otherwise H-covered Si(001)-2×1, band of the umbrella of SnH3 bonded to Ge (one mode per cell) at the reacting site after the step SnH4(g) → SnH3* + H* (at the two atoms of one dimer (bare Ge and bare Ge)), 2.4 nm² cell by GGA-PBEsol (remark: not checked against measurements; the product may have lower forms) → infrared intensity (per cell, field normal to the surface) 130 km/mol
surface reaction AlH₃F* + TiF₃* → TiHF₃* + AlH₂F* on the Al-terminated γ-TiAl(110) surface by harmonic transition-state theory on RPBE//rev-vdW-DF2 (remark: a bond is so stretched that an adsorbate may be little more than its pieces; the barrier may be far too high, as the path may not begin at the reactant's lowest pose; the path may not begin at the reactant's pose) → log10 of the backward rate constant in s⁻¹ (300 °C, per site at unit coverages) 5.2
interstitial H in amorphous Ga-Zn oxide (Ga:Zn = 1:2), 156-atom sample no. 6 by HSE06 (relaxed in HSE06) + transition-state theory with r2SCAN prefactors (remark: a learned potential made the glass; the activation energy is too high, to judge by measurements; a lower path may be missing) → log10 of the defect's diffusivity in cm²/s (at 100 °C, Fermi level at the conduction band minimum, with trapping at charge -1) -17.2, log10 of the defect's diffusivity in cm²/s (at 200 °C, Fermi level at the conduction band minimum, with trapping at charge -1) -13.6, log10 of the defect's diffusivity in cm²/s (at 300 °C, Fermi level at the conduction band minimum, with trapping at charge -1) -11.3, log10 of the defect's diffusivity in cm²/s (at 400 °C, Fermi level at the conduction band minimum, with trapping at charge -1) -9.7
bare W(110) versus amorphous Si₃N₄ with surface densities of 4.3 nm⁻² NH₂ and 4.3 nm⁻² NH, initial uptake of bis(tert-butylimido)bis(dimethylamido)molybdenum after the inhibitor acetylacetone (enol) (100 Pa; a full layer wherever it stays), precursor partial pressure 10 Pa by transition-state theory on r2SCAN+rVV10 (no better than guessing on published processes) (remark: this method missed its lab check on sticking probabilities; first steps on ideal surfaces, not a film's selectivity; one patch of a glass that a learned potential made; the slab has a lower form; this approach missed its lab check on selectivity; uptake on W(110) is rough) → log10 of the uptake rate on W(110) over that on Si3N4 (150 °C) -41.9, log10 of the uptake rate on W(110) over that on Si3N4 (250 °C) -34.8
amorphous InGaZnO4, In atom (bonded to 5 O; 3.26 Å from the defect) at an O vacancy holding two H (charge 0; as two H on metals; the missing O was bonded to 1 In, 1 Ga and 1 Zn; nearest metals Ga at 1.8 Å, Zn at 2.2 Å, In at 2.3 Å, Zn at 2.8 Å and Ga at 3.6 Å) by r2SCAN meta-GGA (remark: not checked against measurements; a learned potential made the glass; includes a lasting rearrangement of the glass; with the core hole its sign may differ) → initial-state In 1s binding-energy shift (relative to its element's mean in the defect-free film) -0.18 eV, initial-state In 1s binding-energy shift (relative to the same atom without the defect) -0.58 eV
amorphous InGaO_x (In/Ga = 1/1), O atom (bonded to 3 In; 3.00 Å from the defect) at interstitial H (charge +1; as a hydroxyl; nearest metals In at 2.6 Å, In at 2.7 Å, Ga at 2.8 Å, In at 2.8 Å and Ga at 2.9 Å) by r2SCAN meta-GGA (remark: not checked against measurements; a learned potential made the glass; without the cell's charged background, about 0.2 eV higher per unit of positive charge; with the core hole its sign may differ) → initial-state O 1s binding-energy shift (relative to its element's mean in the defect-free film) -0.16 eV, initial-state O 1s binding-energy shift (relative to the same atom without the defect) 0.10 eV
La_Hf substitutional defect in an Ru(0001)/amorphous HfO₂/Ru(0001) metal-insulator-metal stack, at interface 1, 2.6 Å away from the last atomic plane of the electrode, bonded to 5×O and 3×Ru, 10.5×10¹³ cm⁻² by HSE06 hybrid DFT (remark: one site in one model; includes a wider rearrangement of the stack; run without spin; only its sign was checked against measurements) → shift of the electron barrier (positive if the effective work function rises) 0.41 eV
amorphous SiO₂ surface bearing 4.1 OH groups per nm², trichloro(cyclopentadienyl)hafnium adsorbed on a full inhibitor layer of bis(dimethylamino)dimethylsilane (bound by SiMe2(NMe2)2 + H* → SiC4H12N* + C2H7N; 2.1 per nm²), at a gas pressure of 10 Pa, in a 1.45 nm² simulation cell by transition-state theory on ωB97M-V//r2SCAN+rVV10 (remark: not checked against measurements; one patch of a glass that a learned potential made; the slab has a lower form; with estimated vibrations) → log10 of the equilibrium fractional coverage by the intact molecule, ignoring reactions (250 °C) -6.4
clean RuAl(110), surface Ru atom (bonded to 6 Al and 4 Ru, and to 2 Cl of the adsorbate; 0.2 Å above the adsorbate-free surface's top heavy atom) beside reacted WCl6 (split into Cl4W (on Al and Ru) and 2 × Cl (on Al and Ru)), areal coverage of 1.00 per square nanometer by RPBE ΔSCF on r2SCAN+rVV10 geometries (remark: its lab check passed, but had no case like this; its calibration, in a metal, may not carry over; other products may be lower) → core-level Ru 3d5/2 binding energy (from the Fermi level, calibrated to one measured line) 278.89 eV
amorphous In-Zn oxide (In:Zn = 1:3), O atom (bonded to 1 In and 3 Zn; 3.15 Å from the defect) at an O vacancy holding one H (charge +1; as H on metal; the missing O was bonded to 2 In and 2 Zn; nearest metals In at 2.1 Å, Zn at 2.2 Å, In at 2.5 Å, Zn at 2.7 Å and Zn at 2.7 Å) by r2SCAN meta-GGA (remark: not checked against measurements; a learned potential made the glass; without the cell's charged background, about 0.2 eV higher per unit of positive charge; with the core hole its sign may differ) → initial-state O 1s binding-energy shift (relative to its element's mean in the defect-free film) -0.01 eV, initial-state O 1s binding-energy shift (relative to the same atom without the defect) 0.18 eV
cyclo[CH(CH3)CH2CH2CH2CH2] adsorbed on Ru(0001) by r2SCAN+rVV10//rev-vdW-DF2 (remark: the same calculation in rev-vdW-DF2 missed its lab check on binding energies) → harmonic free energy of adsorption at 10 Pa (200 °C) 0.24 eV, harmonic free energy of adsorption at 10 Pa (300 °C) 0.49 eV, harmonic free energy of adsorption at 10 Pa (400 °C) 0.75 eV
reactant complex of the gas-phase protolysis Al(CH3CH(CH3)O)(CH3)2 + HCl → Al(CH3)2Cl + CH3CH(CH3)OH, multiplicity = 1 by PBE0-D3(BJ)//ωB97X-D3(BJ) (remark: not checked against measurements) → enthalpy at 298 K relative to the separated reactants -37.5 kJ/mol
Pca2₁ Hf₀.₅Zr₀.₅O₂ with 18.8% Gd on cation sites, compensated by vacancies on 4.69% of O sites, σ = 0, Hf₁₃Zr₁₃Gd₆O₆₁ SQS (one configuration), monodomain, direction 1 = longest axis, direction 3 = +P defined from the fluorite structure by HSE06 hybrid DFT (remark: not checked against measurements; the polar phase is strongly distorted; a more distorted form of the stress-free polar phase is lower) → elastic constant C11 311 GPa, elastic constant C22 370 GPa, elastic constant C33 366 GPa, elastic constant C23 129 GPa, elastic constant C13 100 GPa, elastic constant C12 125 GPa
monoclinic ZrO₂, space group P21/c, in-plane cell vectors of the polar phase's (101) plane scaled by -1% biaxial strain, own orientation of lowest energy by r2SCAN+rVV10 (remark: the monoclinic phase is strongly distorted) → mean Born effective charge of Zr 5.39 e, mean Born effective charge of O -2.70 e
gas-phase conversion of Al(CH₃)₃ to Al(NH₂NH)(CH₃)₂ via protonolysis by N₂H₄ with release of CH₄ by CCSD(T)//ωB97X-D3(BJ) (remark: the same calculation in ωB97M-V missed its lab check on activation energies) → activation enthalpy at 298 K (from separated reactants, singlet path) 17.9 kJ/mol
AgBi6S9 (space group C2/m), r2SCAN structure, axes b < a < c by PBEsol + Boltzmann transport with a constant mean free path (remark: the same calculation in r2SCAN missed its lab check; without dispersion, so weakly bound layers or chains may lie too far apart; so anisotropic that a polycrystal's value can lie far from the mean; numerically unsure, as it hardly conducts in one direction) → apparent carrier density from the size of the mean Hall coefficient at 295 K 0.0570 ×10²² cm⁻³
gaseous SiCl4, name: silicon tetrachloride by binary-encounter-Bethe (BEB) theory on Hartree-Fock orbitals with an ωB97M-V threshold (remark: not checked against measurements) → total electron-impact ionization cross section at 100 eV 13.8 Å², total electron-impact ionization cross section at 200 eV 10.7 Å², total electron-impact ionization cross section at 500 eV 6.12 Å², total electron-impact ionization cross section at 1000 eV 3.67 Å²
bare anatase TiO₂(101) after bromine-for-oxygen substitution (2.6 O nm⁻² replaced, Br:O exchange ratio 2:1), reaction O(surface) + Br2(g) → 2 Br(surface) + 1/2 O2(g), surface area of 1.16 nm² per cell by rev-vdW-DF2//r2SCAN+rVV10 (remark: not checked against measurements) → mean reaction energy (from zero up to this coverage) 0.59 eV
SiMe3(NMe2) adsorbed on Si0.5Ge0.5(100), with OH on each dimer's Si and H on its Ge, on alternate sides of the row, molecular adsorbate, areal density 0.82 nm⁻² by r2SCAN+rVV10 (remark: one random arrangement of the alloy) → deformation energy of the surface 0.13 eV, deformation energy of the adsorbate 0.03 eV, interaction energy of the deformed adsorbate and surface -1.02 eV, nonlocal dispersion term of the adsorption energy -0.33 eV
interstitial molecular O₂ in amorphous gallium zinc oxide (Ga:Zn = 2:1), at a site beside a void where it rests at charge 0 as a triplet O2 molecule, with O bonded to Zn at 2.34 Å, Zn at 2.48 Å, and O bonded to Zn at 2.37 Å, Fermi level at the conduction band minimum, against O2 gas by HSE06 hybrid DFT (remark: a learned potential made the glass; not checked against measurements, and a related check on crystals missed; without dispersion; one site in one model; includes a lasting rearrangement of the glass) → formation energy (charge 0) 1.15 eV, formation energy (charge -1) -0.46 eV, formation energy (charge -2) -1.21 eV
an isolated pair of neutral Se and Hg atoms, lowest electronic state found, spin-unrestricted by scalar-relativistic r2SCAN → net number of unpaired spins (0.4 Å apart) 2, net number of unpaired spins (0.45 Å apart) 2, net number of unpaired spins (0.5 Å apart) 0.00, net number of unpaired spins (0.8 Å apart) 0.00, net number of unpaired spins (0.9 Å apart) 0.00, net number of unpaired spins (1 Å apart) 0.00
rupture of the Si–Si bond in Si(OH)₃-SiH₃ (a cluster representing silicon) by hydrolysis in aqueous medium with H₃PO₄ as promoter, microsolvated by 3 extra waters, 1 mol/L etchant, associative route by PBE0-D3(BJ)/SMD//B3LYP-D4 (remark: this method missed its lab check; the change with temperature is unreliable) → log10 of the Eyring rate per bond in s⁻¹ (80 °C, 1 mol/L of etchant) -3.2, log10 of the Eyring rate per bond in s⁻¹ (160 °C, 1 mol/L of etchant) -2.0
gas-phase reaction [Lu(OMe)3]2 → 2 Lu(OMe)3 by a collision-limit estimate on r2SCAN-D4//PBE0-D3(BJ) (remark: not checked against measurements) → log10 of an upper bound on the high-pressure rate constant in s⁻¹ (200 °C) -9.7, log10 of an upper bound on the high-pressure rate constant in s⁻¹ (300 °C) -4.2, log10 of an upper bound on the high-pressure rate constant in s⁻¹ (400 °C) -0.4
L21 InAg₂Y, relaxed using the r2SCAN functional by r2SCAN meta-GGA → mean Fermi velocity 7.96 ×10⁵ m/s